{"compound": "substitutional N on an O site with added H near the amorphous Al₂O₃/amorphous InGaZn₄O₇ interface", "system": "0.3 Å from interface 1 on the amorphous Al₂O₃ side", "method": "HSE06 hybrid DFT", "remark": "one site in one model", "total spin magnetic moment (q = +1) [μ_B]": 1, "maximum Hirshfeld spin moment on a single atom (N), charge state +1 [μ_B]": 0.59}